crystal & system & method & ¹³C hyperfine A-tensor eigenvalue closest to zero [MHz] & intermediate-magnitude principal value of the ¹³C hyperfine tensor [MHz] & largest-magnitude principal value of the ¹³C hyperfine tensor [MHz] & core-polarization correction to the ¹³C Fermi-contact hyperfine coupling [MHz] \\
\hline
cubic diamond (carbon) & Si_C–Be_C complex, charge -1, spin 1/2, about C3v symmetry, nucleus: C with 3 C at 1.52 Å and 1 Si at 1.75 Å, 1.75 Å from the atom with the most spin, mean of 3 alike & HSE06 & 7.32 & 7.39 & 14.1 & -1.30 \\